DFT results

formula & space group & method & elastic stiffness c44 [GPa] & polycrystalline Poisson's ratio ν (Hill average) & aggregate compressional wave velocity VP [km/s] & polycrystalline shear wave velocity [km/s] & Debye temperature from elastic wave velocities [K] \\
\hline
Cd4GeS5 & I4/mmm & PET-MAD-S 1.6 (machine-learned potential) & 32.86 & 0.296 & 4.708 & 2.534 & 309.7 \\
CaZrIr2 & P4/mmm, #123 & DFT-HSE06 & 63.20 & 0.274 & 4.406 & 2.460 & 307.1 \\
CoIn2 & P4/mmm, #123 & PET-OMat-S (machine-learned potential) & 34.13 & 0.292 & 4.245 & 2.302 & 282.8 \\
InScO3 & P63/mmc, #194 & PET-OMAD-S (machine-learned potential) & 64.22 & 0.328 & 6.679 & 3.378 & 482.8 \\